Q: What does r2SCAN on r2SCAN+rVV10 geometries give for an O atom (bonded to Mo, and to 3 Mo of the surface) of intact adsorbed MoO2Cl2 on adsorbate-free Mo(110) (coverage = 0.89/nm2) (remark: partly dissociated, with a bond stretched by over 18%; at best metastable, as a reacted form is lower)?
A: The Bader charge on O in the ground state is -1.15 e, the Bader atomic charge q(O) in the core-hole final state, hole charge counted is -0.80 e and the ΔN_Bader of the adsorbate (core-hole state minus ground state, overestimates charge transfer) is 0.76.

Task: estimate the DFT (r2SCAN) result for an O atom (bonded to 1 Si at 1.67 Å and 2 Hf at 2.11 to 2.28 Å; bonded to the added Si; 2.0 Å into the monoclinic HfO2(010) from the electrode's outer plane) at Si on Ti's site (0.4 Å outside the electrode's outer plane) in a stack of monoclinic HfO₂(010) sandwiched between TiN(001) electrodes with an excess of 3.7 O atoms/nm² (remark: one small model of the interface).
Answer: Bader charge on O in the ground state -1.54 e and screening charge (electrons gained) on the core-hole atom in bands within roughly 1 eV of EF 0.00

Task: estimate the r2SCAN on r2SCAN+rVV10 geometries result for an O atom (bonded to C and Al; one of 3 alike) of gaseous triisopropoxoaluminium (Al(OiPr)3) (isolated molecule).
Answer: Bader charge on O in the ground state -1.40 e and Bader atomic charge q(O) in the core-hole final state, hole charge counted -0.78 e

Task: estimate the r2SCAN on r2SCAN+rVV10 geometries result for an O atom (in O2; bonded to O, and to 2 Cu of the surface) of reacted O3 (split into O2 (on Cu) and O (on Cu)) on adsorbate-free Cu(111) (coverage = 1.14/nm2) (remark: other products may be lower).
Answer: Bader charge on O in the ground state -0.53 e, Bader atomic charge q(O) in the core-hole final state, hole charge counted -0.39 e and ΔN_Bader of the adsorbate (core-hole state minus ground state, overestimates charge transfer) 0.77